Computed values

near-interface N_O in an a-Al2O3/a-InGaZnO4 stack, 1.8 Å into the amorphous InGaZnO4 from interface 2, at a site bonded to 2 In + 2 Zn by HSE (remark: one site in one model; includes a wider rearrangement of the stack; not converged with the cell's size; this method missed its lab check) -> U_eff (q = +1) 0.05 eV
interstitial H near the interface of amorphous Al2O3 on SnO(001), 0.2 Å into the SnO from interface 1, bonded to 1 O at charge +1, bonded to 1 Sn at charge -1 by r²SCAN+rVV10 (remark: one site in one model; the same calculation in HSE06 missed its lab check) -> U_eff (q = 0) -1.94 eV